Calculated properties

Within DFT-r2SCAN, LuHfF₇ (space group No. 4) is found to have a NN Hf–F separation of 1.99 Å and a NN Lu–F separation of 2.13 Å.

ScPt₂Sn₂ (space group No. 11) was studied in DFT-r2SCAN, where its NN Sc–Pt separation equals 2.60 Å and its NN Pt–Sn separation equals 2.70 Å.

Y₂Ni₃Al₉ (space group No. 15) was studied in DFT-r2SCAN, where its NN Ni–Al separation equals 2.47 Å and its NN Y–Al separation equals 2.94 Å.

Within r2SCAN+rVV10, ZnCN₃H₆I₃ (space group No. 1) is found to have a NN N–H separation of 1.01 Å, a NN C–N separation of 1.33 Å and a NN Zn–I separation of 2.56 Å.